{"formula": "C6H6 adsorbed on Rh(100)", "xc": "rev-vdW-DF2", "zero-point energy change on adsorption [eV]": -0.03, "net Bader charge on the adsorbate [e]": -0.14, "work function change on adsorption (one adsorbate per 1.16 nm²) [eV]": -0.84, "highest harmonic wavenumber of the adsorbate [cm-1]": 3069}
{"formula": "CH3N(CH3)CHCH2 adspecies on the Al termination of NiAl(100)", "xc": "rev-vdW-DF2", "zero-point energy change on adsorption [eV]": 0.03, "net Bader charge on the adsorbate [e]": -1.53, "work function change on adsorption (one adsorbate per 1.0 nm²) [eV]": -0.75, "highest harmonic wavenumber of the adsorbate [cm-1]": 3010}
{"formula": "HF adsorbed on Al/Cu-terminated θ-CuAl2(101)", "xc": "rev-vdW-DF2", "zero-point energy change on adsorption [eV]": 0.02, "net Bader charge on the adsorbate [e]": -0.14, "work function change on adsorption (one adsorbate per 1.41 nm²) [eV]": 0.13, "highest harmonic wavenumber of the adsorbate [cm-1]": 3268}